{"compound": "V_O in a-Ga-Zn-O (Ga:Zn = 1:2)", "system": "structure 7, 156 atoms per cell", "method": "HSE06 (relaxed in HSE06) + transition-state theory with r2SCAN prefactors", "remark": "a learned potential made the glass; not checked against measurements; corrected for the glass's own relaxation", "activation energy of the defect's diffusivity (charge +2, 100 to 400 °C) [eV]": 1.48, "log10 of the diffusivity's Arrhenius prefactor in cm²/s (charge +2, 100 to 400 °C)": -0.4}
{"compound": "bare Cu(111) versus amorphous Al2O3 with 7.2 OH per nm²", "system": "initial uptake of HfCl4 after the inhibitor bis(dimethylamino)dimethylsilane (100 Pa; a full layer wherever it stays), precursor at 10 Pa", "method": "transition-state theory on optB88-vdW//r2SCAN+rVV10 (no better than guessing on published processes)", "remark": "r2SCAN+rVV10 missed its lab check on sticking probabilities; first steps on ideal surfaces, not a film's selectivity; one patch of a glass that a learned potential made; the limits are for a further step that takes 1 s or no time; the slab has a lower form; this approach missed its lab check on selectivity", "lower limit of log10 of the uptake rate on Cu(111) over that on Al2O3 (150 °C)": -6.5, "upper limit of log10 of the uptake rate on Cu(111) over that on Al2O3 (150 °C)": 1.6}
{"compound": "bare Mo(110)", "system": "C atom (in C8H10O2Ru; bonded to 3 C and Ru; one of 2 alike) of the adsorbed product of the step Ru(dmbd)(CO)3 → Ru(dmbd)(CO)2* + CO* (dmbd = 2,3-dimethylbutadiene), coverage 0.89 per nm²", "method": "r2SCAN on r2SCAN+rVV10 geometries", "remark": "the product may have lower forms; a charge-transfer final state, so the main line may lie higher", "Bader charge of C (with the core hole, counting its charge) [e]": -1.19, "adsorbate's gain of Bader electrons with the core hole (which overstates the charge transfer)": 0.86}
{"compound": "bare Cu(110) slab", "system": "H2 adsorbed, A = 1.08 nm² per cell", "method": "RPBE//r2SCAN+rVV10", "remark": "not checked against measurements", "molecular adsorption energy (negative if bound) [eV]": 0.19}
{"compound": "TaSi2", "space_group": "P6222", "system": "Si migration by the vacancy mechanism, self-diffusion", "method": "r2SCAN", "relaxation volume (in the lowest state) [Å³]": -1.1, "relaxation volume (at the transition state) [Å³]": -0.4}
{"compound": "interstitial H in amorphous In-Zn oxide (In:Zn = 1:2)", "system": "charge +1, as a hydroxyl whose O is bonded to Zn at 1.88 Å, In at 2.13 Å, with the next O 1.61 Å from H", "method": "r2SCAN", "remark": "a learned potential made the glass; this method's wavenumbers just missed their lab check", "harmonic O-H stretch wavenumber [cm-1]": 2719, "O-H bond length [Å]": 1.016, "Bader charge of H [e]": 0.63}
{"compound": "an adlayer of atomic C on Ni/Si-terminated NiSi(010) (axes b < a < c)", "system": "1.16 nm² cell", "method": "r2SCAN+rVV10//rev-vdW-DF2", "remark": "not checked against measurements; the surface itself rearranges; at best metastable in rev-vdW-DF2", "mean formation energy per adsorbate (12.1 per nm², against CH4(g) and H2(g)) [eV]": 2.67, "mean formation energy per adsorbate (13.9 per nm², against CH4(g) and H2(g)) [eV]": 2.83}
{"compound": "Hf(NEtMe)4 adsorbed on Si(111), with one CH3 on each top Si atom", "system": "intact molecule, surface coverage 0.65 nm^-2", "method": "ωB97M-V//r2SCAN+rVV10", "remark": "not checked against measurements", "adsorption energy (negative if bound) [eV]": -0.74}